Task: estimate the DFT (PBEsol) result for the (0 1 0) surface of monoclinic ZnCd2Te3 (Cc, #9) (film 6.7 angstroms in thickness).
Answer: valence band maximum below the vacuum level 5.26 eV

Task: estimate the r2SCAN meta-GGA result for the (1 0 0) surface of tetragonal PbSr4Se5 (I4/m, #87) (film 9.8 angstroms in thickness).
Answer: valence band maximum below the vacuum level 4.45 eV

Task: estimate the HSE06 hybrid DFT result for the (11-20) surface of hexagonal LuTeH (P-6m2, #187) (film 5.8 angstroms in thickness).
Answer: valence band maximum below the vacuum level 4.91 eV

Task: estimate the HSE06 hybrid DFT result for the (1 0 0) surface of monoclinic NiCuO2 (C2/m, #12) (film 7.2 angstroms in thickness) (remark: doubtful: this k-mesh is coarse for a metal).
Answer: valence band maximum below the vacuum level 6.01 eV